Calculated properties

When Mg on Hf's site next to S on O's site in monoclinic HfO2 (P21/c) (charge +1, spin 1/2, on the O site with 3 Hf at a mean 2.08 Å, about C1 symmetry, nucleus: S with 1 O at 1.61 Å, 1 Mg at 2.43 Å and 2 Hf at 2.70 to 2.95 Å, part of the defect and with the most spin) is calculated with r2SCAN on HSE06 geometries (remark: this charge is never the stable one; the isotropic part lacks core polarization), the A_iso(³³S) is 122 MHz and the ³³S anisotropic hf interaction constant b (A_parallel = a_iso + 2b) is 63.5 MHz.

We ran DD-PBE0 on HSE06 geometries on a pair made of a magnesium-for-aluminum substitution and a sulfur-for-nitrogen substitution in wurtzite aluminum nitride (P6_3mc) (charge +1, spin 1/2, about Cs symmetry, nucleus: S with 3 Al at 2.19 to 2.22 Å and 1 Mg at 2.35 Å, part of the defect, 3.16 Å from the atom with the most spin) (remark: the isotropic part lacks core polarization) and found that its A_iso(³³S) is 9.24 MHz and its ³³S anisotropic hf interaction constant b (A_parallel = a_iso + 2b) is 6.21 MHz.